Simulation summary

CoRhIn2O8 (space group P-1) | HISS | largest on-site spin moment 0.999 Bohr magnetons | E_mix (ref. RhInO4 and CoInO4, both P21/c) -20.33 meV per atom
orthorhombic TiMoSi (space group #69) | DFT (PBEsol) (remark: without LO-TO splitting) | highest optical phonon frequency at Γ 472 1/cm
monoclinic PdSe5 (space group #10) | DFT (r2SCAN) | ΔEf -0.09 eV/atom
trigonal Pb4SiGe3 (space group #156), -0.75% biaxial strain in the (10-10) plane | DFT (PBEsol) (remark: without LO-TO splitting) | highest optical phonon frequency at Γ 327 1/cm